First-principles data

According to DFT-PBE, a neutral Mn vacancy in MnZnF4 [Cmmm] (24-atom cell) has a total spin magnetic moment of the cell of 13 μB.
At the DFT (LDA) level, a neutral Al vacancy defect (VAl) in a sheet of AlN (aluminum nitride) (32-atom cell) shows a total spin magnetic moment of the cell of 3 μB and a largest local magnetic moment (spin contribution) of 0.309 μB.
At the DFT-PBE level, a neutral S-on-Cu antisite defect (SCu) in sulvanite-type copper tantalum sulfide [P-43m] (32-atom cell) shows a total spin magnetic moment of the cell of 0.997 μB and a largest local magnetic moment (spin contribution) of 0.178 μB.
At the PBE+U level, a neutral Ge-on-P antisite defect (GeP) in a sheet of GeMnP2Se6 (30-atom cell) shows a total spin magnetic moment of the cell of 14 μB and a largest local magnetic moment (spin contribution) of 4.425 μB.
At the DFT-r2SCAN level, the neutral H interstitial (H_i) in HfS2Se2Zr [P-3m1] (24-atom cell) (remark: doubtful: the moment doesn't fit the electron count, so bands are partly filled on this k-mesh) shows a total spin magnetic moment of the cell of 0.617 μB and a largest local magnetic moment (spin contribution) of 0.107 μB.
At the DFT-PBEsol level, a neutral Ga-on-Zn antisite defect (GaZn) in spinel zinc gallate [Fd-3m] (28-atom cell) (remark: doubtful) shows a total spin magnetic moment of the cell of 0.191 μB and a largest local magnetic moment (spin contribution) of 0.035 μB.
According to DFT (LDA), a neutral Mo-on-Te antisite (site 5 of 7) in Mo4SeTe7 [P3m1] (36-atom cell) (remark: doubtful) has a total spin magnetic moment of the cell of 0.000 μB and a largest local magnetic moment (spin contribution) of 0.000 μB.
At the DFT-PBE level, Co-site Cu (CuCo) in FeSi-type cobalt monogermanide (12.5% Cu) (remark: doubtful) shows a total spin magnetic moment of the cell of 0.149 μB and a largest local magnetic moment (spin contribution) of 0.025 μB.
At the DFT-PBEsol level, F substituting for O (site 2 of 3) in BaSrHf2O6 [Imm2] (16.7% F) (remark: doubtful) shows a total spin magnetic moment of the cell of 0.144 μB and a largest local magnetic moment (spin contribution) of 0.021 μB.
According to DFT-PBE, Si-site Al (AlSi) (site 3 of 3) in C2HfSi [P3m1] (1 in 9) (remark: doubtful) has a total spin magnetic moment of the cell of 0.477 μB and a largest local magnetic moment (spin contribution) of 0.023 μB.
According to DFT-r2SCAN, O-site N (NO) (site 1 of 4) in orthorhombic lanthanum tantalate (12.5% N) has a total spin magnetic moment of the cell of 1 μB and a largest local magnetic moment (spin contribution) of 0.544 μB.
At the DFT-r2SCAN level, a neutral C vacancy defect (VC) (site 4 of 5) in C5Si4Sn [R3m] (40-atom cell) (remark: doubtful: the moment doesn't fit the electron count, so bands are partly filled on this k-mesh) shows a total spin magnetic moment of the cell of 1.125 μB and a largest local magnetic moment (spin contribution) of 0.211 μB.